| compound | symmetry | case | method | remark | result | experiment |
|---|---|---|---|---|---|---|
| Sr2VN3 | C2/c | N interstitial (N_i) | DD-RSH-CAM | further charges may be stable | charge-state transition level (3+/1+) referenced to the VBM 0.51 eV; charge-state transition level (3+/1+) under the CBM 2.54 eV; charge-state transition level (1+/0) referenced to the VBM 1.11 eV; charge-state transition level (1+/0) under the CBM 1.94 eV; charge-state transition level (0/1-) referenced to the VBM 2.38 eV; charge-state transition level (0/1-) under the CBM 0.68 eV | - |
| zinc-blende boron nitride | - | substitutional S impurity at the N site (SN) | r²SCAN with HSE06 band edges | further charges may be stable | charge-state transition level (1+/0) referenced to the VBM 5.69 eV; charge-state transition level (1+/0) under the CBM 0.11 eV | BN (cubic, F-43m): defect level below the conduction band = 0.32 eV (single crystal, for S, donor, activation energy) |
| RbKS | Pnma | K monovacancy (VK) | r²SCAN+rVV10 with HSE06 band edges | further charges may be stable | emission linewidth at 300 K for electron capture by the 0 charge state 0.40 eV | - |
| kyanite-type Al2GeO5 | P-1 | (100) surface, ending in O (out of AlO2) over AlO (out of AlO2) and O, from the bulk band edges | DFT-HSE06 | - | IP 9.31 eV | - |
| ilmenite-type zinc metatitanate | - | substitutional Al impurity at the Zn site (AlZn) | r²SCAN with HSE06 band edges | further charges may be stable | emission linewidth at 300 K for hole capture by the 0 charge state 0.58 eV | - |
| Sc3MoO6 | R-3 | (11-20) face, terminated by O over Sc, from the bulk band edges | r²SCAN+U | - | electron affinity (EA) 1.79 eV | - |
| LuBiO3 | Pnma | Bi antisite on the Lu site (BiLu) | r²SCAN with HSE06 band edges | further charges may be stable | charge-state transition level (2+/0) referenced to the VBM 0.83 eV; charge-state transition level (2+/0) under the CBM 3.13 eV | - |
| MgGeTeO6 | P-31c | substitutional Li impurity at the Mg site (LiMg) | DFT-HSE06 | further charges may be stable | charge-state transition level (0/1-) referenced to the VBM 0.81 eV; charge-state transition level (0/1-) under the CBM 3.92 eV | - |
| hexagonal antiperovskite Ba3SbN | P63/mmc | substitutional Tm impurity at the Ba site (TmBa) | DFT-HSE06 | 4f levels left out | charge-state transition level (1+/0) referenced to the VBM 1.43 eV; charge-state transition level (1+/0) under the CBM 0.00 eV | - |
| HfO2 | Pca21 | Al on Hf's site next to Zr on Hf's site | DFT-HSE06 | the host may rearrange around Al_Hf–Zr_Hf(+2); the host may rearrange around Al_Hf(+1) | binding energy of the complex (positive = bound) for (Al_Hf–Zr_Hf)^{2+} from Al_Hf^{1+} + Zr_Hf^{0} + h⁺ 0.07 eV | - |
| CaZnAsCl | R-3m | - | r²SCAN+rVV10 | - | layer strain upon isolation from the bulk -0.3 %; repeat distance per layer in the bulk 12.51 Å; shortest interlayer contact 3.67 Å | - |
| orthorhombic yttrium fluoride | - | interstitial Cu (Cu_i) diffusion, 1+ charge state | DFT-r2SCAN | this method missed its lab check | ΔEm ([0 1 0] direction) 0.71 eV | - |
| MgTeO4 | P2/c | substitutional F impurity at the O site (FO), 4g site at (0.24, 0.12, 0.59) | r²SCAN with HSE06 band edges | - | number of unpaired electrons in the +1 charge state 0.00; number of unpaired electrons in the 0 charge state 1; number of unpaired electrons in the -1 charge state 0.00 | - |
| Cs2NaCoCl6 | Immm | - | r²SCAN+U+rVV10 | - | E_hull 31 meV/atom; theoretical density 3.48 g/cc | - |
| marcasite-type ruthenium diphosphide | Pnnm | (110) face, terminated by P over P and 2 Ru | DFT-r2SCAN | - | WF 4.87 eV | - |
| YNi4In | F-43m | (110) face, terminated by 2 Ni over YNi2In | DFT-r2SCAN | - | WF 4.10 eV | - |
| Ba2GeSb4S10 | P42/mbc | (101) surface, ending in half a plane of Ba over half a plane of S, half a plane of Ba and SbS | r²SCAN+rVV10 | - | mean in-plane tensile surface stress -0.3 N/m | - |
| AlAs | F-43m | Ge migration by the vacancy mechanism, zinc-blende, on Al's site, paired with a vacancy of Al, charge -2 | DFT-HSE06 | - | 3D migration barrier 2.23 eV; highest transition state energy for dopant hopping 2.23 eV | - |
| Y4TiO4Se4 | C2/m | (20-1) face, terminated by Se over Y, from the bulk band edges | DFT-r2SCAN | - | electron affinity (EA) 5.22 eV | - |
| CuAlP2Se6 | R3 | substitutional Br impurity at the Se site (BrSe), Wyckoff 9b, (x, y, z) = (0.01, 0.35, 0.15) | r²SCAN+rVV10 with HSE06 band edges | - | number of unpaired electrons in the +1 charge state 0.00; number of unpaired electrons in the 0 charge state 1; number of unpaired electrons in the -1 charge state 0.00 | - |
| Y2CdS4 thiospinel | - | (111) face, terminated by half a layer of Y over Cd | r²SCAN+rVV10 | - | E_surf 0.90 J/m² | - |
| tetragonal zinc orthotitanate | - | (110) face, terminated by half a layer of Zn over O, from the bulk band edges | DFT-r2SCAN | - | electron affinity (EA) 3.68 eV | - |
| Ca3Bi2O7 | Cmc21 | (110) face, terminated by O over Ca (out of CaO) and O | DFT-r2SCAN | - | displacement of surface oxygen atoms away from the middle of the slab -0.58 Å | - |
| barium metatantalate | Pbam | (100) face, terminated by O over O and O | DFT-r2SCAN | - | displacement of surface oxygen atoms away from the middle of the slab -0.08 Å | - |